DFT results

compound	symmetry	case	method	remark	result
ZrTiTe4	P2/m	neutral Te vacancy (next to 2 Ti and 1 Zr), 24-atom cell	r²SCAN+D3(BJ)-ATM	-	DOS near E_F (about ±0.4 eV) 0.469 states/eV per atom
monoclinic La4Co2Si3Ge	Cm, no. 8	-	DFT (r2SCAN)	-	DOS near E_F (about ±0.4 eV) 0.755 states/eV per atom; ΔH_mix relative to La2CoGe2 (C2/m) and La2CoSi2 (C2/m) 8.053 meV/atom
monoclinic MgPd6Ag5	C2/m, no. 12	-	r²SCAN+D3(BJ)	-	DOS near E_F (about ±0.4 eV) 0.392 states/eV per atom
tetragonal CrPt3	I4/mmm, no. 139	point defect O_{i}^{0}, supercell size: 32 atoms	hybrid DFT (HSE06)	-	DOS near E_F (about ±0.4 eV) 0.630 states/eV per atom; spin polarization near the Fermi level 0.64 %; M_tot per cell 0.743 μB; maximum spin magnetic moment on a single atom 3.277 μB
monoclinic In7As3Sb4	C2/m, no. 12	-	DFT (PBEsol)	-	DOS near E_F (about ±0.4 eV) 0.491 states/eV per atom
tetragonal CuCr2Te4	I41/amd, no. 141	point defect Fe_{Cu}, on 1 of 4 sublattice sites	DFT (LDA)	doubtful	DOS near E_F (about ±0.4 eV) 0.435 states/eV per atom; spin polarization near the Fermi level 4.92 %; M_tot per cell 25.75 μB
orthorhombic Zr3Ni4Ge4	Immm, no. 71	-	vdW-DF3-opt1	-	DOS near E_F (about ±0.4 eV) 0.447 states/eV per atom
Ag3Cu3Al	R3m	In substituting for Ag (site 3 of 3), 1 in 12	AM05	-	DOS near E_F (about ±0.4 eV) 0.296 states/eV per atom